1. LuNbO4 (I4_1/amd, #141): r2SCAN D_calc 6.55 g/cm3, energy of cohesion 6.98 eV/atom